Calculated properties

When GaCo<sub>2</sub>BaAs (Cmme) (spins ferromagnetic) is calculated with N12 (remark: doubtful: it includes the strain energy of another functional's geometry), the formation energy is -0.45 eV per atom.
When Zn<sub>4</sub>Cu<sub>4</sub>Pd<sub>4</sub>Ti<sub>2</sub>ZrHf (I-42m) is calculated with DFT-PBEsol, the formation energy is -0.39 eV per atom.
We ran r2SCAN+SOC on PbTi<sub>5</sub> (Cmmm) and found that its formation energy is -0.09 eV per atom.
When Ru<sub>2</sub>MnMg (R-3m) is calculated with PET-OMat-S (machine-learned potential), the formation energy is 0.11 eV per atom.
When W6PtAl (P4/mmm) is calculated with DFT-PBEsol, the formation energy is 0.04 eV per atom.
When Mo<sub>5</sub>Nb<sub>2</sub> (C2/m) is calculated with DFT-r2SCAN, the formation energy is -0.10 eV per atom.
When Zn<sub>2</sub>Cu<sub>2</sub>Pb<sub>3</sub>P<sub>4</sub> (P-3m1) is calculated with PET-OMat-S (machine-learned potential), the formation energy is -0.08 eV per atom.
We ran N12 on PdPtFe<sub>2</sub> (Pmmm) (remark: doubtful: it includes the strain energy of another functional's geometry) and found that its formation energy is -0.09 eV per atom.
When Cu<sub>4</sub>Ni<sub>3</sub>Ru (P-4m2) is calculated with PET-OMat-S (machine-learned potential), the formation energy is 0.14 eV per atom.
When Ni<sub>6</sub>Hf<sub>2</sub>B (Fm-3m) is calculated with DFT (LDA) (remark: doubtful: it includes the strain energy of another functional's geometry), the formation energy is -0.47 eV per atom.
We ran DFT-r2SCAN on In<sub>4</sub>CuNi<sub>7</sub> (P-6m2) and found that its formation energy is -0.01 eV per atom.
When AuNi<sub>2</sub>Ti<sub>2</sub> (P4/mbm) is calculated with DFT-HSE06 (remark: doubtful: it includes the strain energy of another functional's geometry), the formation energy is -0.45 eV per atom.
We ran TM on C<sub>6</sub>H<sub>8</sub>Al<sub>2</sub>O<sub>4</sub> (P-1) (remark: doubtful: it includes the strain energy of another functional's geometry) and found that its formation energy is -0.75 eV per atom.
We ran MACE-MPA-0 (machine-learned potential) on Al<sub>2</sub>Zn<sub>3</sub>O<sub>6</sub> (R3m) and found that its formation energy is -2.22 eV per atom.
When NiGeTe2 (P4/nmm) is calculated with r2SCAN+rVV10, the formation energy is 0.09 eV per atom.
We ran DFT-r2SCAN on Pd3Pb4 (C2/m) and found that its formation energy is -0.27 eV per atom.
We ran DFT-r2SCAN on Cd4ZnS5 (R3m) and found that its formation energy is -0.81 eV per atom.
We ran DFT-PBEsol on NbGa12 (Im-3) and found that its formation energy is -0.11 eV per atom.
We ran DFT-PBEsol on GaRe<sub>2</sub>C (P-6m2) and found that its formation energy is 0.13 eV per atom.
We ran rMS-RPBEl on ScGdSi (I4/mmm) (remark: doubtful: it includes the strain energy of another functional's geometry) and found that its formation energy is -0.65 eV per atom.
When BiSnLi<sub>8</sub>Ba<sub>4</sub>As<sub>6</sub> (I-42m) is calculated with DFT-r2SCAN, the formation energy is -0.93 eV per atom.
When Sn<sub>2</sub>YNaO<sub>6</sub> (P4/mmm) is calculated with SevenNet-l3i5+D3(BJ) (machine-learned potential), the formation energy is -2.09 eV per atom.
When Al6SbAs5 (R3) is calculated with r2SCAN+D3(BJ) (remark: doubtful: it includes the strain energy of another functional's geometry), the formation energy is -0.52 eV per atom.
When PbCoLu (P6<sub>3</sub>/mmc) is calculated with DFT (LDA) (remark: doubtful: it includes the strain energy of another functional's geometry), the formation energy is -0.22 eV per atom.